First-principles data

CrLa<sub>2</sub>O<sub>6</sub> (space group C2/c, #15) by HSE06 hybrid DFT -> minimum direct CB1–CB2 splitting near the CBM (HSE06, up to 5 eV) 0.00 eV
BaSBr (space group P2<sub>1</sub>/c, #14) by HSE06 hybrid DFT -> theoretical band gap 2.9 eV
Hf2CoP (space group P21/m) by r2SCAN meta-GGA -> crystal density 11.60 g/cm³, signed distance to the hull of all other phases (positive above) 14 meV/atom, cohesive energy (E<sub>coh</sub>) 6.17 eV per atom, DOS at the Fermi level 0.59 per eV per atom
Cd<sub>8</sub>HgMg<sub>3</sub>Te<sub>12</sub> (space group P1, #1) by HSEsol -> atomic volume 34 A^3/atom
ZnHf<sub>2</sub> (space group I4/mmm, #139) by r2SCAN+rVV10 -> bulk modulus B<sub>0</sub> 121 GPa
Na2CdGe2Se6 (space group Cc), interstitial Ag by r2SCAN meta-GGA (remark: may include the filling of a band) -> binding energy (BE) of one additional Ag atom -1.20 eV
Al<sub>2</sub>MgSiN<sub>4</sub> (space group Pmn2<sub>1</sub>, #31), (1 2 0) facet by r2SCAN meta-GGA -> specific surface energy 2.2 J m-2
Ge4TeSe3 (space group Pmn21) by r2SCAN+rVV10 -> heat of formation -0.1 eV per atom